Simulation summary

Y2Ni2IBr in P3m1 by hybrid DFT (HSE06) → calculated band gap 0.00 eV
C14H12CdN6O6 in #14 by hybrid DFT (HSE06) → calculated band gap 3.22 eV
β-CeZnPO by hybrid DFT (HSE06) → calculated band gap 2.05 eV
BaSrSiO4 in #11 by hybrid DFT (HSE06) → calculated band gap 6.32 eV
rubidium lithium neptunium selenide Rb2LiNp2Se6 in #12 by r2SCAN+rVV10 → calculated band gap 0.62 eV
MgV3(SO4)6 in #1 by hybrid DFT (HSE06) → calculated band gap 1.89 eV
CuV6O15 in P1 by hybrid DFT (HSE06) → calculated band gap 0.88 eV
strontium iron platinum oxide Sr3Fe2PtO9 in #164 by hybrid DFT (HSE06) → calculated band gap 0.00 eV
rubidium titanium fluoride RbTiF4 in #63 by hybrid DFT (HSE06) → calculated band gap 3.45 eV
rubidium cadmium tin bromide Rb4Cd3SnBr12 in #229 by r2SCAN+rVV10 → calculated band gap 1.67 eV
intermetallic TiCuSn2 in #129 by DFT (r2SCAN) → calculated band gap 0.00 eV
YSc12In3 in P4/mmm by DFT (r2SCAN) → calculated band gap 0.00 eV